First-principles data

the aqueous oxidation of the Si-H bond of Si-H on the dimer of a nine-atom cage cut from Si(100) and capped with H (a cluster model of silicon) by H2O2 with HF (3 further explicit waters, etchant at 1 mol/L, its parts already together, one-step oxidation) was studied in ωB97M-V/SMD//B3LYP-D4 (remark: this method missed its lab check), where its gas-phase electronic contribution to ΔG‡ at 25 °C equals 103.5 kJ mol⁻¹, its continuum solvation contribution to the Gibbs energy of activation at 25 °C equals -11.4 kJ mol⁻¹, its zero-point vibrational energy (ZPVE) contribution to the Gibbs energy of activation at 25 °C equals -4.8 kJ mol⁻¹, its thermal enthalpy contribution to ΔG‡ at 25 °C equals 2.3 kJ mol⁻¹ and its −TΔS‡ at 25 °C equals 49.4 kJ mol⁻¹.
the aqueous oxidation of the Si-H bond of Si-H on the dimer of a nine-atom cage cut from Si(100) and capped with H (a cluster model of silicon) by H2O2 with NH3 (3 further explicit waters, etchant at 1 mol/L, its parts already together, multistep oxidation) was studied in ωB97M-V/SMD//B3LYP-D4 (remark: this method missed its lab check; probably too high, as this functional overestimates saddles with a long O-O bond), where its gas-phase electronic contribution to ΔG‡ at 25 °C equals 63.0 kJ mol⁻¹, its continuum solvation contribution to the Gibbs energy of activation at 25 °C equals -4.0 kJ mol⁻¹, its zero-point vibrational energy (ZPVE) contribution to the Gibbs energy of activation at 25 °C equals 1.3 kJ mol⁻¹, its thermal enthalpy contribution to ΔG‡ at 25 °C equals 1.4 kJ mol⁻¹ and its −TΔS‡ at 25 °C equals 55.5 kJ mol⁻¹.
the aqueous cleavage of the Sc-O bond of ScCl2(H2O)-OSc(OH)2(H2O) (a cluster model of Sc2O3) by acid hydrolysis with H3O⁺ (3 further explicit waters, etchant at 1 mol/L, hydrolysis) was studied in ωB97M-V/SMD//B3LYP-D4 (remark: this method missed its lab check; the metal has fewer neighbors than in many solids, so may react far more easily than its film; the metal may hold too few waters; ωB97M-V's barriers on metals are below measured ones; forms with a further bridge, which can be much lower, were left out), where its gas-phase electronic contribution to ΔG‡ at 25 °C equals 115.6 kJ mol⁻¹, its continuum solvation contribution to the Gibbs energy of activation at 25 °C equals -61.5 kJ mol⁻¹, its zero-point vibrational energy (ZPVE) contribution to the Gibbs energy of activation at 25 °C equals 0.6 kJ mol⁻¹, its thermal enthalpy contribution to ΔG‡ at 25 °C equals -4.5 kJ mol⁻¹ and its −TΔS‡ at 25 °C equals 9.0 kJ mol⁻¹.
the aqueous-phase peroxyacetic acid oxidation of the Ge-H bond in a Ge(GeH3)(SiH3)2-H cluster representing SiGe (oxidation in a single elementary step, 1 molar etchant, 3 more waters included explicitly) was studied in ωB97M-V/SMD//B3LYP-D4 (remark: this method missed its lab check; B3LYP-D4 and ωB97M-V disagree, so the saddle may be misplaced; probably too high, as this functional overestimates saddles with a long O-O bond; ωB97M-V's barriers for Ge and SiGe are far above those from measured etch rates), where its gas-phase electronic contribution to ΔG‡ at 25 °C equals 95.5 kJ mol⁻¹, its continuum solvation contribution to the Gibbs energy of activation at 25 °C equals -20.1 kJ mol⁻¹, its zero-point vibrational energy (ZPVE) contribution to the Gibbs energy of activation at 25 °C equals -5.3 kJ mol⁻¹, its thermal enthalpy contribution to ΔG‡ at 25 °C equals 3.8 kJ mol⁻¹ and its −TΔS‡ at 25 °C equals 45.6 kJ mol⁻¹.
the aqueous cleavage of the Si-O bond of Si(CH=CH2)(CH3)2-OSiH3 (a cluster model of a silylated oxide or low-k film) by water (direct reaction in pure water with 3 more waters included explicitly, no intermediate adduct) was studied in ωB97M-V/SMD//B3LYP-D4 (remark: this method missed its lab check), where its gas-phase electronic contribution to ΔG‡ at 25 °C equals 122.7 kJ mol⁻¹, its continuum solvation contribution to the Gibbs energy of activation at 25 °C equals -34.2 kJ mol⁻¹, its zero-point vibrational energy (ZPVE) contribution to the Gibbs energy of activation at 25 °C equals -1.0 kJ mol⁻¹, its thermal enthalpy contribution to ΔG‡ at 25 °C equals -4.4 kJ mol⁻¹ and its −TΔS‡ at 25 °C equals 54.3 kJ mol⁻¹.
Within ωB97M-V/SMD//B3LYP-D4, the aqueous cleavage of the Si-O bond of Si(CH2OH)(OH)2-OSiH3 (a cluster model of a low-k film or a silane's monolayer) by HF2⁻ (1 M etchant, 3 more waters treated explicitly, associative channel) (remark: this method missed its lab check) is found to have a gas-phase electronic contribution to ΔG‡ at 25 °C of -82.7 kJ mol⁻¹, a continuum solvation contribution to the Gibbs energy of activation at 25 °C of 56.4 kJ mol⁻¹, a zero-point vibrational energy (ZPVE) contribution to the Gibbs energy of activation at 25 °C of 10.7 kJ mol⁻¹, a thermal enthalpy contribution to ΔG‡ at 25 °C of -3.1 kJ mol⁻¹ and a −TΔS‡ at 25 °C of 59.8 kJ mol⁻¹.
the aqueous cleavage of the Si-O bond of SiF-O at a corner of the cage Si4O6, whose other corners bear H (a cluster model of SiO2) by water (helped by H3PO4) (1 M etchant, 3 more waters treated explicitly, associative channel) was studied in ωB97M-V/SMD//B3LYP-D4 (remark: this method missed its lab check), where its gas-phase electronic contribution to ΔG‡ at 25 °C equals -11.8 kJ mol⁻¹, its continuum solvation contribution to the Gibbs energy of activation at 25 °C equals -7.2 kJ mol⁻¹, its zero-point vibrational energy (ZPVE) contribution to the Gibbs energy of activation at 25 °C equals -0.9 kJ mol⁻¹, its thermal enthalpy contribution to ΔG‡ at 25 °C equals -2.2 kJ mol⁻¹ and its −TΔS‡ at 25 °C equals 62.6 kJ mol⁻¹.
Si–O scission (cluster: Si(OSiH3)2(CH3)-OSiH3, model for: low-k SiCOH, etchant: aq. H3PO4 with H3O⁺) (explicit solvation by 3 extra waters, 1 molar etchant in preassociated form, direct channel, not via an adduct) was studied in ωB97M-V/SMD//B3LYP-D4 (remark: this method missed its lab check), where its gas-phase electronic contribution to ΔG‡ at 25 °C equals 11.5 kJ mol⁻¹, its continuum solvation contribution to the Gibbs energy of activation at 25 °C equals -2.8 kJ mol⁻¹, its zero-point vibrational energy (ZPVE) contribution to the Gibbs energy of activation at 25 °C equals 6.8 kJ mol⁻¹ and its thermal enthalpy contribution to ΔG‡ at 25 °C equals -2.1 kJ mol⁻¹.
the aqueous-phase H3PO4 attack that cleaves the Hf–O bond of the Hf-silicate model cluster Hf(OH)3-OSi(OH)3 (microsolvated by 3 extra waters, 1 mol/L etchant, metal binds the entering ligand first) was studied in ωB97M-V/SMD//B3LYP-D4 (remark: this method missed its lab check; the metal has fewer neighbors than in many solids, so may react far more easily than its film; the metal may hold too few waters; ωB97M-V's barriers on metals are below measured ones; forms with a further bridge, which can be much lower, were left out), where its gas-phase electronic contribution to ΔG‡ at 25 °C equals -67.0 kJ mol⁻¹, its continuum solvation contribution to the Gibbs energy of activation at 25 °C equals 135.0 kJ mol⁻¹, its zero-point vibrational energy (ZPVE) contribution to the Gibbs energy of activation at 25 °C equals -8.5 kJ mol⁻¹, its thermal enthalpy contribution to ΔG‡ at 25 °C equals -3.4 kJ mol⁻¹ and its −TΔS‡ at 25 °C equals 6.2 kJ mol⁻¹.
H3PO4-mediated Si–O bond hydrolysis in Si(OH)3–OSi(OSiH3)3 (SiO2 cluster model) in water (1 M etchant, 3 more waters treated explicitly, associative channel) was studied in ωB97M-V/SMD//B3LYP-D4 (remark: this method missed its lab check), where its gas-phase electronic contribution to ΔG‡ at 25 °C equals -52.5 kJ mol⁻¹, its continuum solvation contribution to the Gibbs energy of activation at 25 °C equals 58.1 kJ mol⁻¹, its zero-point vibrational energy (ZPVE) contribution to the Gibbs energy of activation at 25 °C equals -2.2 kJ mol⁻¹, its thermal enthalpy contribution to ΔG‡ at 25 °C equals -4.0 kJ mol⁻¹ and its −TΔS‡ at 25 °C equals 68.7 kJ mol⁻¹.
the aqueous cleavage of the Si-O bond of Si(OH)2-O in the ring Si(OH)2O(SiH2O)2 (a cluster model of strained SiO2) by HF2⁻ with NH4⁺ (associative route in 1 M pre-associated etchant with 3 extra explicit solvent waters) was studied in ωB97M-V/SMD//B3LYP-D4 (remark: this method missed its lab check), where its gas-phase electronic contribution to ΔG‡ at 25 °C equals -21.9 kJ mol⁻¹, its continuum solvation contribution to the Gibbs energy of activation at 25 °C equals 4.5 kJ mol⁻¹, its zero-point vibrational energy (ZPVE) contribution to the Gibbs energy of activation at 25 °C equals 12.9 kJ mol⁻¹, its thermal enthalpy contribution to ΔG‡ at 25 °C equals -4.8 kJ mol⁻¹ and its −TΔS‡ at 25 °C equals 64.1 kJ mol⁻¹.
the aqueous cleavage of the Ti-O bond of Ti(OH)3-OSi(OH)3 (a cluster model of a silicate of Ti) by HF with H3O⁺ (3 further explicit waters, etchant at 1 mol/L, its parts already together, a path on which the metal first binds the new group) was studied in ωB97M-V/SMD//B3LYP-D4 (remark: this method missed its lab check; the metal has fewer neighbors than in many solids, so may react far more easily than its film; the metal may hold too few waters; ωB97M-V's barriers on metals are below measured ones; forms with a further bridge, which can be much lower, were left out), where its gas-phase electronic contribution to ΔG‡ at 25 °C equals 57.4 kJ mol⁻¹, its continuum solvation contribution to the Gibbs energy of activation at 25 °C equals -16.9 kJ mol⁻¹, its zero-point vibrational energy (ZPVE) contribution to the Gibbs energy of activation at 25 °C equals -1.8 kJ mol⁻¹ and its −TΔS‡ at 25 °C equals 0.8 kJ mol⁻¹.